[HSE06+D3(BJ)] VBaI₄ [#10], parallel spin configuration: net moment = 0.50 μB/atom
[v2-sregTM] Sc2NiGaO6 [R3]: net moment = 0.10 μB/atom
[SCAN+rVV10] RhFe₄Nb [#216], parallel spin configuration: net moment = 1.61 μB/atom
[HSE] BiCoO₃ [#221]: net moment = 0.00 μB/atom
[r²SCAN] YMnFeGe2 [I-4m2], +1.5% biaxial strain in the (001) plane, other dimensions held: net moment = 1.22 μB/atom
[HSE] FeMn₂As [#216] (remark: doubtful): net moment = 0.63 μB/atom
[LDA] CoNi2Cu3Al6 [Pm], +4.5% biaxial strain in the (001) plane: net moment = 0.00 μB/atom
[MS1] Fe₇Co [#225], keeping the CoCu₇ lattice (remark: doubtful: the cells may be in different spin or electronic states, so their differences needn't come from the stated change): net moment = 2.54 μB/atom
[BEEF-vdW] BaMnWO6 [P312]: net moment = 0.33 μB/atom
[GGA-PBEsol] Mn4Pd3Ni [I4/mmm], on the lattice of Mn4Co3Ni: net moment = 2.03 μB/atom
[PBEsol0] CuSr₂Sb₂O₈ [#12], keeping the Sr₂CuP₂O₈ lattice: net moment = 0.08 μB/atom
[AM05] ZrMnGe [P-62m], spins parallel: net moment = 0.78 μB/atom